Simulation summary

An I dopant on a Te site in Cu2CdSnSe2Te2 (#42) (sublattice concentration 1/8) was studied in vdW-DF2 (remark: doubtful: it includes the strain energy of another functional's geometry), where its substitution energy equals -0.3 eV. Sb substituting for P (site 6 of 7) in In5Al3P7As (R3m) (1 in 28) was studied in GGA-PBEsol, where its substitution energy equals 0.9 eV.